Simulation summary

| Crystal | Symmetry | System | Functional | Remark | Result |
|---|---|---|---|---|---|
| YNiB₂ | Amm2 | P = 4 GPa | DFT-PBEsol | - | average DOS within approximately ±0.2 eV of the Fermi level 0.677 states/eV per atom; mean Fermi speed 2.595 10⁵ m/s |
| Sc2AgZn | Cmcm | - | r2SCAN+D3(BJ)-ATM | - | average DOS within approximately ±0.2 eV of the Fermi level 0.673 states/eV per atom |
| AlWO₄ | Cmmm | - | DFT-PBEsol | - | average DOS within approximately ±0.2 eV of the Fermi level 0.218 states/eV per atom; Voigt–Reuss–Hill shear modulus 143.3 GPa; isotropic Young's modulus in the Voigt–Reuss–Hill (VRH) scheme 361.9 GPa; Poisson's ratio (Hill) 0.262; longitudinal wave speed cL in a polycrystal 7.626 km/s; polycrystalline transverse sound velocity 4.329 km/s |
| TiRuAl₂ | P6̄m2 | - | BEEF-vdW | - | average DOS within approximately ±0.2 eV of the Fermi level 0.638 states/eV per atom; mean Fermi speed 3.221 10⁵ m/s |
| LaCr₂Si₂C | P4/mmm | [001] axis strained uniaxially by +0.5% | DFT (LDA) | - | average DOS within approximately ±0.2 eV of the Fermi level 0.721 states/eV per atom; E_strained − E_unstrained 0.265 meV per atom; σ (uniaxial, tension positive) 1.306 GPa |
| MgZrPdCu | F4̄3m | - | DFT-HSE06 | - | average DOS within approximately ±0.2 eV of the Fermi level 0.689 states/eV per atom; mean Fermi speed 4.596 10⁵ m/s |
| Mg₆CuAl | Amm2 | - | OFR2 | doubtful | average DOS within approximately ±0.2 eV of the Fermi level 0.298 states/eV per atom |
| SrAu2 | Fd-3m | - | optB86b-vdW | - | average DOS within approximately ±0.2 eV of the Fermi level 0.673 states/eV per atom |
| HfZr₂Cu | P4/mmm | (001) biaxial strain, ε = +0.8% | DFT-r2SCAN | - | average DOS within approximately ±0.2 eV of the Fermi level 0.814 states/eV per atom; mean Fermi speed 2.866 10⁵ m/s; E_strained − E_unstrained 1.220 meV per atom; average of the two in-plane principal stresses (tension taken as positive) 1.109 GPa |
| PtIn₄ | Pm3̄m | - | HSEsol | - | average DOS within approximately ±0.2 eV of the Fermi level 0.429 states/eV per atom |
| Ti₃Ir₂Pt | P4/mmm | - | mBEEF | - | average DOS within approximately ±0.2 eV of the Fermi level 0.873 states/eV per atom |
| LaYS2 | R-3m | - | PBEsol+SOC | - | average DOS within approximately ±0.2 eV of the Fermi level 0.517 states/eV per atom; mean Fermi speed 6.249 10⁵ m/s |
| Pt₂NiAl₃ | R3m | (112̄0)-plane biaxial strain: +1%, cell clamped out of plane | BLYP | - | average DOS within approximately ±0.2 eV of the Fermi level 0.468 states/eV per atom |
| KPtF₆ | R3̄ | - | rVV10 | - | average DOS within approximately ±0.2 eV of the Fermi level 1.256 states/eV per atom |
| La₂Ge₂Se | R3̄m | strained +2.25% in shear between [0001] and [112̄0] | DFT-HSE06 | - | average DOS within approximately ±0.2 eV of the Fermi level 0.260 states/eV per atom; E_strained − E_unstrained 1.890 meV per atom; τ 1.044 GPa |
| Y₂SnC | R3̄m | - | r2SCAN+SOC | - | average DOS within approximately ±0.2 eV of the Fermi level 0.280 states/eV per atom; mean Fermi speed 6.471 10⁵ m/s |